MACE-MPA-0 (machine-learned potential) gives LaSm3N4 (Pm-3m) (remark: doubtful: the cell and its end members may not have kept one structure) a ΔH_mix relative to SmN (Fm-3m) and LaN (Fm-3m) of 25.24 meV/atom. MACE-MPA-0 (machine-learned potential) gives a neutral Ba self-interstitial in tetragonal Ba2Mg3AlGe4 (#115) (30-atom cell, from the pure elements) a formation enthalpy of 3.06 eV.